DFT results

amorphous InGaZnO4 of low density (5.53 g/cm³), O atom (bonded to 1 In, 1 Ga and 1 Zn; 3.22 Å from the defect) at interstitial H (charge -1; as H on metal; nearest metals Zn at 1.6 Å, Zn at 1.7 Å, Zn at 2.5 Å, Zn at 2.9 Å and Zn at 3.1 Å) by HSE06 on r²SCAN geometries (remark: such values missed their lab check; a learned potential made the glass; usually not the lowest form at this charge; includes a lasting rearrangement of the glass) → ¹⁷O quadrupole coupling C_Q (eQV_zz/h) 5.17 MHz